DFT results

With r2SCAN, we obtain for a B–B defect pair (B_Si–B_Si) in 4H-SiC (most favourable atomic arrangement for each defect charge) (remark: the pair may not be bound; not checked against measurements) an Ω_rel for q = -2 with EF at the valence-band maximum of -12.0 Å³, a V_rel (q = -2, EF = CBM) of -12.7 Å³, a strain derivative of the defect formation energy, dE_f/dε, for biaxial tension in the (001) plane, q = -2, EF at the VBM of 380 meV/%, a rate of change of the formation energy with uniaxial-stress tensile strain along [100], q = -2, Fermi energy at the valence band edge, lowest value over orientations of 149 meV/% and an upper limit over orientations of the formation energy vs. tensile strain slope, uniaxial stress along [100], charge -2, Fermi energy at the valence band edge of 154 meV/%.

Calculations on F on O's site next to N on O's site in bixbyite In2O3 (space group Ia-3) (in its lowest form at each charge) with r2SCAN (remark: not checked against measurements) yield an Ω_rel for q = +1 with EF at the valence-band maximum of 4.6 Å³ and a V_rel (q = +1, EF = CBM) of 10.0 Å³.